Simulation summary

RPBE run on N-segregated Rh(111)/TiN(001) coincidence interface, 1.00 nm² of interface per solute atom, surface cell ratio 16:11, relative rotation 4.3°, residual TiN strain 2.4% / -0.8% (remark: not checked against measurements; an idealized interface, with no sites tried inside the TiN) finished: impurity segregation energy at the preferred site with respect to an interstitial position in bulk Rh (negative = exothermic) = -0.92 eV
GGA-PBEsol run on fcc Rh symmetric tilt Σ5 (210)/[001] GB with B solute, solute concentration at the boundary of 1 atom/0.81 nm² (remark: the same calculation in r2SCAN missed its lab check) finished: impurity segregation energy at the preferred site with respect to an interstitial position in bulk Rh (negative = exothermic) = -1.27 eV
GGA-PBEsol run on C at the Rh(111)/TaN(0001) coincidence interface with N-terminated WC-type TaN, 1.00 nm² of interface per solute atom, surface cell ratio 16:13, relative rotation 13.9°, residual TaN strain 1.5% / 1.5% (remark: not checked against measurements; an idealized interface, with no sites tried inside the TaN) finished: impurity segregation energy at the preferred site with respect to an interstitial position in bulk Rh (negative = exothermic) = -0.10 eV
r²SCAN run on O segregated to the Rh(111)/Ru(0001) coherent interface, one solute atom per 0.75 nm², with Ru strained -0.6% and -0.6% to fit a 1:1 surface-cell match at 0° rotation (remark: not checked against measurements; an idealized interface, with no sites tried inside the Ru) finished: impurity segregation energy at the preferred site with respect to an interstitial position in bulk Rh (negative = exothermic) = -0.22 eV
GGA-PBEsol run on C at the coincidence interface of Rh(111) with bcc Ta(110), one solute atom per 0.75 nm², with Ta strained -0.4% and -2.4% to fit a 6:5 surface-cell match at 19.5° rotation (remark: not checked against measurements; an idealized interface, with no sites tried inside the Ta) finished: impurity segregation energy at the preferred site with respect to an interstitial position in bulk Rh (negative = exothermic) = -0.84 eV
GGA-PBEsol run on B at the coincidence interface of Rh(111) with β-Si3N4(0001), one solute atom per 1.56 nm², matched at 25:3 surface cells, rotated by 30°, Si3N4 strained by 2% and 2% (remark: not checked against measurements; an idealized interface, with no sites tried inside the Si3N4) finished: impurity segregation energy at the preferred site with respect to an interstitial position in bulk Rh (negative = exothermic) = -0.86 eV
r²SCAN run on Rh(111)/Si-terminated 3C-SiC(111) coincidence interface containing O, solute replacing the most compressed Rh atom, one per 0.75 nm², 4:3 surface-cell coincidence, 30° rotation, strain on SiC 0.7% and 0.7% (remark: not checked against measurements; an idealized interface, with no sites tried inside the SiC) finished: E_seg relative to an interstitial site in bulk Rh (negative if bound) = -0.07 eV